First-principles data

DD-r²SCAN run on α-gallium(III) nitride, boron atom occupying a gallium lattice site complexed with a calcium atom occupying a gallium lattice site (BGa–CaGa), spin state with total moment 1 μB for defect charge 0 and 0 μB for defect charge -1 (remark: such values missed their lab check) finished: emission width at 0 K (electron capture at charge 0) = 0.43 eV, emission width at 0 K (hole capture at charge -1) = 0.40 eV
HISS run on silicon-I, substitutional bismuth atom complexed with nitrogen in an interstitial position (Bi_Si–N_i), spin state with total moment 0 μB for defect charge +2 and 1 μB for defect charge +1 (remark: such values missed their lab check) finished: emission width at 0 K (electron capture at charge +2) = 0.08 eV
HISS run on cubic yttrium(III) oxide [Ia-3], bismuth atom occupying an yttrium lattice site (BiY), Y site surrounded by 6 O atoms averaging 2.28 Å away, m_tot(q = -1) = 1 μB, m_tot(q = -2) = 0 μB, q = -1 not in its ground-state configuration (remark: one charge is never the lowest (negative U); the host also self-traps holes; such values missed their lab check) finished: emission width at 0 K (hole capture at charge -2) = 0.46 eV
DFT-HSE06 run on rocksalt magnesia, nitrogen atom occupying an oxygen lattice site (NO), spin state with total moment 1 μB for defect charge +4 and 0 μB for defect charge +3 (remark: it has rearranged away from the named sites; an unsure charge correction; such values missed their lab check) finished: emission width at 0 K (electron capture at charge +4) = 0.83 eV
DD-r²SCAN run on 4H-silicon carbide, magnesium atom occupying a silicon lattice site complexed with a silicon-on-carbon antisite (MgSi–SiC), h site of Si, k site of C, net magnetization 1 μB in the +1 charge state and 0 μB in the 0 charge state, 0 charge state in a metastable structure (remark: it has rearranged away from the named sites; one charge is never the lowest (negative U); such values missed their lab check) finished: emission width at 0 K (electron capture at charge +1) = 0.39 eV, emission width at 0 K (hole capture at charge 0) = 0.28 eV
DD-r²SCAN run on bixbyite indium sesquioxide, selenium atom occupying an oxygen lattice site (SeO), spin state with total moment 1 μB for defect charge +1 and 0 μB for defect charge 0 (remark: one charge is never the lowest (negative U); the host also self-traps holes; such values missed their lab check) finished: emission width at 0 K (hole capture at charge 0) = 0.36 eV
DFT-HSE06 run on zincblende boron nitride, nitrogen-on-boron antisite (NB), spin-polarized, total moment 1 μB at charge state -1 and 0 μB at charge state -2, not the lowest-energy structure but a metastable one at charge state -2 (remark: such values missed their lab check) finished: emission width at 0 K (hole capture at charge -2) = 0.59 eV
DD-r²SCAN run on hexagonal lanthanum(III) oxide, cobalt atom occupying a lanthanum lattice site (CoLa), spin state with total moment 6 μB for defect charge +2 and 5 μB for defect charge +1 (remark: the same atoms are lower as another defect; the spin is unsure; such values missed their lab check) finished: emission width at 0 K (electron capture at charge +2) = 0.47 eV